Simulation summary

With r2SCAN meta-GGA, we obtain for KTiAs₂ [P6₃/mmc, No. 194] a shear modulus of 21 GPa and an E of 54 GPa.

With revTPSS, we obtain for WMoGa₂B₂ [Pmmn, No. 59] a volume per atom of 11 Å^3/atom.